monoclinic Ga₂O₃, S-on-O substitution, O site (CN = 3, two octahedral Ga neighbors), charge state 0, defect density 1e20 cm^-3, mean over crystal directions
functional: HSE06 (partly with r²SCAN force constants) + T-matrix and Boltzmann transport
remark: the same calculation in r2SCAN missed its lab check
κL (300 K, defect mass perturbation only): 16.1 W m-1 K-1
lattice thermal conductivity at 300 K with defect scattering from force-constant changes only: 15.2 W m-1 K-1

4H-SiC, Ni-on-C substitution, 4H, C(k) site, neutral charge state, defect concentration 1×10²⁰ cm⁻³
functional: r²SCAN + T-matrix and Boltzmann transport
remark: this method missed its lab check
lattice thermal conductivity perpendicular to the c axis at 300 K: 125 W m-1 K-1
lattice thermal conductivity along the c axis at 300 K: 114 W m-1 K-1

c-Si, substitutional Y impurity, charge state -1, off-center Y, free-carrier scattering neglected, defect concentration 1×10²⁰ cm⁻³
functional: r²SCAN + T-matrix and Boltzmann transport
remark: this method missed its lab check on dopants that give free carriers; rough, as an atom is too loosely held to be harmonic
κL (300 K, defect mass perturbation only): 91.4 W m-1 K-1
lattice thermal conductivity at 300 K with defect scattering from force-constant changes only: 46.8 W m-1 K-1

ZB GaAs, interstitial O, charge-neutral
functional: r²SCAN + T-matrix and Boltzmann transport
remark: this method missed its lab check; rough, as an atom is too loosely held to be harmonic; its structure depends on the supercell's size
κph (T = 300 K, n_def = 1 × 10¹⁷ cm⁻³): 42.5 W m-1 K-1
lattice thermal conductivity κL (300 K, 1e18 defects/cm³): 42.3 W m-1 K-1
lattice thermal conductivity κl (300 K, 1e19 defects/cm³): 40.3 W m-1 K-1
κ_latt(300 K) at a defect concentration of 1×10²⁰ cm⁻³: 29.9 W m-1 K-1
κL at 300 K with 1 × 10²¹ defects/cm³: 12.9 W m-1 K-1

cubic BAs, In-on-B substitution, neutral point defects, number density 1·10²⁰ cm⁻³
functional: HSE06 (partly with r²SCAN force constants) + T-matrix and Boltzmann transport
remark: the same calculation in r2SCAN missed its lab check; from a small supercell, whose images affect the defect strongly
LTC at 300 K with a 20 nm boundary MFP: 18.2 W m-1 K-1
LTC at 300 K with a 100 nm boundary MFP: 45.3 W m-1 K-1
LTC at 300 K with a 1000 nm boundary MFP: 81.4 W m-1 K-1

ZnInGaO₄ (space group R3m), Li-on-Zn substitution, ordered host, defect charge -1, defect density 1E20/cm³, carrier scattering of phonons omitted, direction-averaged
functional: HSE06 (partly with r²SCAN force constants) + T-matrix and Boltzmann transport
remark: the same calculation in r2SCAN missed its lab check on dopants that give free carriers; the real, disordered material conducts heat much less well
κL (300 K, defect mass perturbation only): 23.8 W m-1 K-1

wurtzite AlN (space group P6₃mc), interstitial Zn, q = +2, defect density 1×10²⁰ cm⁻³, without phonon-carrier scattering, orientational average
functional: PBEsol (partly with r²SCAN force constants) + T-matrix and Boltzmann transport
remark: the same calculation in r2SCAN missed its lab check on dopants that give free carriers; the defect's scattering is probably a little low
lattice thermal conductivity κL at 300 K with the defect modeled as a massless force-constant perturbation: 153 W m-1 K-1

α-GaN, interstitial Al, q = +3, w/o free-carrier scattering, directional avg.
functional: r²SCAN + T-matrix and Boltzmann transport
remark: this method missed its lab check on dopants that give free carriers; the defect's scattering is probably a little low; rough, as it's largely extrapolated to long waves
κL at 300 K with 1 × 10²¹ defects/cm³: 27.0 W m-1 K-1

β-Si3N4 (space group P63/m), vacancy on N's site, 2c (on the threefold axis) N site, charge +1, no free-carrier scattering, 1e20 defects/cm³, averaged over directions
functional: PBEsol (partly with r²SCAN force constants) + T-matrix and Boltzmann transport
remark: the same calculation in r2SCAN missed its lab check on dopants that give free carriers; the defect's scattering is probably a little low; this method makes the pure crystal's conductivity far too high; a lower structure may have been missed; this charge state may not be the stable one
LTC at 300 K with a 20 nm boundary MFP: 17.6 W m-1 K-1
LTC at 300 K with a 100 nm boundary MFP: 34.7 W m-1 K-1
LTC at 300 K with a 1000 nm boundary MFP: 60.7 W m-1 K-1

alpha-Al2O3 (space group R-3c), In on Al's site, charge -2, In relaxed off the site, no free-carrier scattering, 1e20 defects/cm³, averaged over directions
functional: HSE06 (partly with r²SCAN force constants) + T-matrix and Boltzmann transport
remark: the same calculation in r2SCAN missed its lab check on dopants that give free carriers; the defect's scattering is probably a little low; may not be converged in the phonon mesh
lattice thermal conductivity at 300 K with defect scattering from force-constant changes only: 28.8 W m-1 K-1